Computed values

With ωB97M-V//ωB97X-D3(BJ), we obtain for the gas-phase dissociation Te(SH) → Te + SH (remark: not checked against measurements) a bond cleavage energy at 0 K of 2.27 eV.
With ωB97M-V/C-PCM//B3LYP-D4, we obtain for the aqueous cleavage of the Si-Si bond of SiH2(OH)-Si(SiH3)2GeH3 (a cluster model of SiGe) by HF2⁻ (3 further explicit waters, etchant at 1 mol/L, associative path) (remark: this method missed its lab check) a ΔG of the reactant complex vs. separated reactants (25 °C) of 27.6 kJ mol⁻¹, a relative free energy ΔG of the adduct IM1 at 25 °C (separated reactants taken as zero) of 65.7 kJ mol⁻¹, a Gibbs energy of the second transition state relative to the separated reactants (Si-F forms, Si-O breaks and H transfer, 25 °C) of 91.0 kJ/mol, a Gibbs free energy change from the separated reactants to the second intermediate, an adduct, at 25 °C of 23.3 kJ mol⁻¹, a Gibbs energy of the third transition state relative to the separated reactants (Si-Si breaks and H transfer, 25 °C) of 40.9 kJ/mol and a free-energy change for forming the third intermediate (cleaved bond, new group at the reaction centre) from the separated reactants at 25 °C of 13.3 kJ mol⁻¹.